Calculated properties

We ran r²SCAN on orthorhombic Cu2ZnSiSe2Te2 [Fmm2, no. 42] and found that its lattice constant a is 8.096 Å, its lattice constant b is 8.220 Å and its lattice constant c is 11.45 Å.

When triclinic Zr4I4BrCl3 [P1, no. 1] is calculated with rVV10, the computed band gap is 0.30 eV.

We ran GGA-PBEsol on trigonal MoCrC [P3m1, no. 156] and found that its elastic Debye temperature is 645.9 K.

We ran rev-vdW-DF2 on an orthorhombic NbW4Mo2(0 1 0) slab [Fmm2, no. 42] (8.9 Å film) (remark: doubtful: it includes the strain energy of another functional's geometry) and found that its surface energy is 3.31 J/m2.